DFT results

r²SCAN predicts that an excess carbon atom in a-W$_{4}$N (in one cell, at the most stable site, with nearby atoms W 2.09, W 2.17, W 2.18, W 2.28, W 2.33, W 2.37, W 2.43 Å away) (remark: a learned potential made the glass) has a lowest of the three C vibrational frequencies with host atoms fixed of 402 cm^-1, a median of the three carbon vibration frequencies in the frozen-host approximation of 569 cm^-1 and a vibrational frequency ν$_{max}$ of C (highest of 3 modes, fixed host) of 661 cm^-1.